DFT results

HSE06 + one-dimensional multiphonon theory gives the Ge–Ge complex (Ge(Si)–Ge(Si)) in β-silicon nitride (space group P6₃/m) (net spin 1 μB at charge -1 and 0 μB at charge -2, in a metastable form at charge -2) (remark: one charge is never the lowest (negative U); such values missed their lab check badly, and real capture can be far faster) a direct NMP electron capture cross section, 300 K, charge state -1 of 1.9e-18 cm², a direct NMP electron capture cross section, 150 K, charge state -1 of 8.9e-20 cm², a direct NMP electron capture cross section, 450 K, charge state -1 of 8.7e-18 cm², a direct multiphonon electron capture coefficient at 300 K for the defect in charge state -1 of 2.6e-11 cm³/s and an activation energy of the electron capture cross-section near 300 K, charge state -1 of 0.11 eV.

HSE06 + one-dimensional multiphonon theory predicts that the vacancy–Sn complex (V(O)–Sn(Ga)) in beta-gallium(III) oxide (on the Ga site with 4 O neighbours at a mean 1.84 Å and the O site with 3 Ga neighbours at a mean 1.91 Å, net spin 1 μB at charge +2 and 0 μB at charge +1, in a metastable form at charge +2) (remark: one charge is never the lowest (negative U); the pair isn't bound at some charges; other routes probably dominate; such values missed their lab check badly, and real capture can be far faster) has a direct NMP electron capture cross section, 300 K, charge state +2 of 2.7e-22 cm², a direct NMP electron capture cross section, 150 K, charge state +2 of 7.2e-24 cm², a direct NMP electron capture cross section, 450 K, charge state +2 of 8.7e-21 cm², a direct multiphonon electron capture coefficient at 300 K for the defect in charge state +2 of 6.2e-15 cm³/s and an activation energy of the electron capture cross-section near 300 K, charge state +2 of 0.20 eV.

HSE06 + one-dimensional multiphonon theory gives the vacancy–Al complex (V(C)–Al(Si)) in 4H-silicon carbide (on the hexagonal site of C and the quasi-cubic site of Si, net spin 1 μB at charge 0 and 0 μB at charge -1) (remark: the spin is unsure; such values missed their lab check badly, and real capture can be far faster) a direct NMP electron capture cross section, 300 K, charge state 0 of 1.7e-14 cm², a direct NMP electron capture cross section, 150 K, charge state 0 of 2e-14 cm², a direct NMP electron capture cross section, 450 K, charge state 0 of 1.7e-14 cm², a direct multiphonon electron capture coefficient at 300 K for the defect in charge state 0 of 3.3e-07 cm³/s and an activation energy of the electron capture cross-section near 300 K, charge state 0 of 0.00 eV.

HISS + one-dimensional multiphonon theory with HSE06 coupling predicts that a Pt-on-Zr substitution in m-zirconium dioxide (net spin 0 μB at charge -2 and 1 μB at charge -3) (remark: one charge is never the lowest (negative U); other routes probably dominate; such values missed their lab check badly, and real capture can be far faster) has a direct NMP electron capture cross section, 300 K, charge state -2 of 6.9e-24 cm².